{"compound": "ScFeGa4Si", "space_group": "P4/mmm", "method": "DFT (r2SCAN)", "volume [Å³/atom]": 15.8}
{"compound": "ScGeAsS2", "space_group": "Pmn2_1", "system": "temperature: 300", "method": "Boltzmann equation in PET-OMAD (on a structure that the potential relaxed and DFT didn't)", "mean lattice thermal conductivity at 300 K by the Boltzmann equation in a learned potential [W/(m K)]": 5.90, "lattice thermal conductivity in its best direction at 300 K by the Boltzmann equation in a learned potential [W/(m K)]": 9.70, "lattice thermal conductivity in its worst direction at 300 K by the Boltzmann equation in a learned potential [W/(m K)]": 2.60, "ratio of the best direction's lattice thermal conductivity to the worst's at 300 K by the Boltzmann equation in a learned potential": 3.73, "mean lattice thermal conductivity with one isotope of each element at 300 K by the Boltzmann equation in a learned potential [W/(m K)]": 6.00, "mean width of the phonons, as a share of their frequency, at 300 K by the Boltzmann equation in a learned potential [%]": 1.2}